Simulation summary

| crystal | space group | theory | volume [Å³/atom] |
|---|---|---|---|
| TiVBi | I4/mmm | r²SCAN+rVV10 | 21.7 |
| Cu₃Ag | No. 51 | r2SCAN meta-GGA | 12.9 |
| Mg4PtAg3 | P4/mmm | r2SCAN meta-GGA | 17.3 |
| Rb2NaUS4 | P2/m | r²SCAN+rVV10 | 27.3 |
| Mg₂Pt₃O₈ | No. 166 | r2SCAN meta-GGA | 11.7 |
| HfTi3Pd2 | P4mm | r2SCAN meta-GGA | 16.8 |
| Y₂Ag₅ | No. 72 | r2SCAN meta-GGA | 21.1 |
| Mg₂CrTaO₆ | No. 11 | r²SCAN+U | 10.2 |
| SrIrF5 | C2/c | r2SCAN meta-GGA | 16.7 |
| Ni₅Pt | No. 38 | r2SCAN meta-GGA | 11.6 |
| Ta₂Nb₃ | No. 69 | r2SCAN meta-GGA | 18.0 |
| Cs₂TlRhBr₆ | No. 225 | r²SCAN+rVV10 | 33.8 |
| LaMg6Ag4 | P-6m2 | r2SCAN meta-GGA | 21.6 |
| Li₂SrSiS₄ | No. 121 | r2SCAN meta-GGA | 20.5 |
| MgZn₅Ga₈ | No. 82 | r2SCAN meta-GGA | 17.5 |
| Mg₃Cu₂Ga₃ | No. 63 | r2SCAN meta-GGA | 17.0 |
| TaRuSe4 | Pmn21 | r²SCAN+rVV10 | 21.5 |
| Ba₂MnTiO₆ | No. 166 | r²SCAN+U | 13.0 |
| Cs₃YTa₂O₈ | No. 164 | r2SCAN meta-GGA | 20.6 |
| V₃RuRh₆ | No. 11 | r2SCAN meta-GGA | 13.5 |
| HfAl₇ | No. 225 | r2SCAN meta-GGA | 16.6 |
| HfPd₃Ga₂ | No. 164 | r2SCAN meta-GGA | 15.7 |
| Rb2NpBr2Cl4 | I4/mmm | r²SCAN+U | 33.6 |
| LiBaInF₆ | No. 163 | r2SCAN meta-GGA | 15.9 |
| Sc₂Zn₃Ge | No. 69 | r2SCAN meta-GGA | 17.1 |
| Lu₃BC₃ | No. 63 | r2SCAN meta-GGA | 13.8 |
| Co₅Ni₂Ga | No. 38 | r2SCAN meta-GGA | 11.0 |
| MnScInSe₃ | No. 11 | r²SCAN+rVV10 | 25.4 |
| SnTa₃Se₆ | No. 193 | r2SCAN meta-GGA | 23.9 |
| C₁₂H₁₄N₆O | No. 9 | r²SCAN+rVV10 | 9.3 |
| Mg₂HfTiN₄ | No. 10 | r2SCAN meta-GGA | 10.5 |
| Tl3PbPu2Te6 | C2/m | r²SCAN+rVV10 | 35.2 |